DFT results

formula  symmetry  system  functional  remark  valence band maximum below the vacuum level [eV]
KCaBr3  R-3  (10-11) surface, 12.5 Å film  HSE12  -  7.2
tetragonal BrCl2RbSr  P4/mbm  (101) slab, 7.0 Å thick film  DFT (LDA)  doubtful: the cells may differ in a second way, such as a distortion that only some of them made, so their differences needn't come from the stated change  5.9